Calculated properties

r2SCAN+rVV10 run on rutile SnO2(110) bearing 4.7 on-top (terminal) OH and 4.7 bridging OH per square nanometre, reaction O-H* + Ru(tmm)(CO)3 → O-Ru(CO)3(tmm·H)* (Ru(tmm)(CO)3 = tricarbonyl(trimethylenemethane)ruthenium), supercell area of 1.29 nm² (remark: other bonds change too; sensitive to the slab's thickness) finished: length of the new H-C bond in the product = 1.09 Å, length of the new Ru-O bond in the product = 2.21 Å
r2SCAN+rVV10 run on (0001)-oriented 4H-SiC whose topmost Si atoms each carry one OH, reaction O-H* + Ru(PhEt)(Et-chd) → O-Ru(PhEt)(Et-chd·H)* (Ru(PhEt)(Et-chd) = (1-ethyl-1,4-cyclohexadiene)(ethylbenzene)ruthenium), supercell area of 0.98 nm² (remark: on the hexagonally stacked one of this polytype's two terraces) finished: length of the new H-C bond in the product = 1.16 Å, length of the new Ru-O bond in the product = 2.16 Å
r2SCAN+rVV10 run on α-cristobalite SiO2(101) slab terminated with NH2 at 4.9 groups/nm², reaction N-H* + Ru(tmm)(CO)3 → N-Ru(CO)3(tmm·H)* (Ru(tmm)(CO)3 = tricarbonyl(trimethylenemethane)ruthenium), supercell area of 1.63 nm² (remark: the slab has a lower form; the surface is metastable, as it has a lower form) finished: length of the new H-C bond in the product = 1.09 Å, length of the new Ru-N bond in the product = 2.13 Å
r2SCAN+rVV10 run on Cu2O(100) with 5.6 bridging OH per nm² (a model of copper's native oxide), carrying the product of Ru(cymene)(chd) → C16H21Ru* + H* (by C-H scission, and then H2O leaves to the gas, taking the surface's OH with it), reaction Ru(cymene)(C6H7)* + H2 → RuH(C6H7)(cymene·H)*, supercell area of 1.43 nm² (remark: the precursor's own reaction is doubtful) finished: length of the new H-C bond in the product = 1.27 Å, length of the new Ru-H bond in the product = 1.64 Å
r2SCAN+rVV10 run on hydroxylated monoclinic ZrO2(-111) facet bearing 4.5 bridging OH groups per square nanometer, reaction O-H* + Ru(cymene)(chd) → O-Ru(cymene)(chd·H)* (Ru(cymene)(chd) = (1,3-cyclohexadiene)(p-cymene)ruthenium), supercell area of 1.33 nm² finished: length of the new H-C bond in the product = 1.09 Å, length of the new Ru-O bond in the product = 2.27 Å
r2SCAN+rVV10 run on amorphous MoO3 with 4.1 OH per nm² (a model of molybdenum's native oxide), reaction O-H* + Mo(PhEt)2 → O-Mo(PhEt)(PhEt·H)* (Mo(PhEt)2 = bis(ethylbenzene)molybdenum), 1.46 nm² cell (remark: one patch of a glass that a learned potential made; other bonds change too) finished: length of the new H-C bond in the product = 1.10 Å, length of the new Mo-O bond in the product = 2.02 Å
r2SCAN+rVV10 run on amorphous Ta2O5 with 4.7×10¹⁴ OH/cm², reaction O-H* + Ru(cymene)(chd) → O-Ru(cymene)(chd·H)* (Ru(cymene)(chd) = (1,3-cyclohexadiene)(p-cymene)ruthenium), supercell area of 1.27 nm² (remark: one patch of a glass that a learned potential made; other bonds change too; the slab has a lower form) finished: length of the new H-C bond in the product = 1.09 Å, length of the new Ru-O bond in the product = 2.08 Å
r2SCAN+rVV10 run on aminated monoclinic HfO2(001), with 3.8 bridging NH2 and 3.8 bridging OH per nm², reaction N-H* + Ru(tmm)(CO)3 → N-Ru(CO)3(tmm·H)* (Ru(tmm)(CO)3 = tricarbonyl(trimethylenemethane)ruthenium), 1.06 nm² cell (remark: the slab has a lower form) finished: length of the new H-C bond in the product = 1.09 Å, length of the new Ru-N bond in the product = 2.20 Å
r2SCAN+rVV10 run on Si(100)-(2×1), with one H on each dimer atom, carrying the product of Ru(PhEt)(Et-chd) → Ru(PhEt)* + Et-chd, reaction RuH(PhEt)* + H2 → RuH2(PhEt·H)*, supercell area of 1.18 nm² (remark: the path runs on past a lower product; the precursor's own reaction is doubtful) finished: length of the new H-C bond in the product = 1.16 Å, length of the new Ru-H bond in the product = 1.68 Å